Calculated properties

[r²SCAN ΔSCF] amorphous InGaZnO4 quenched at 3 K/ps, O atom (of those within 4 Å) whose 1s level changes most at an O vacancy holding one H (charge +1) (remark: not checked against measurements; a learned potential made the glass; without the cell's charged background, about 0.2 eV higher per unit of positive charge; some sites include a lasting rearrangement of the glass): O 1s ⟨ΔEb⟩ over 21 sites (zero at the mean O binding energy of the film without defects) = -0.07 eV, XPS binding-energy shift of O 1s from the oxygen average in the defect-free film (lowest value among 21 sites) = -1.18 eV, O 1s binding energy minus its mean over O atoms in the defect-free film, highest of 21 sites = 0.89 eV, average O 1s BE shift for the 3 sites with 2 In and 1 Ga nearest neighbors (vs. the O mean in the defect-free film) = -0.25 eV, average O 1s BE shift for the 3 sites with 1 In and 2 Ga nearest neighbors (vs. the O mean in the defect-free film) = 0.50 eV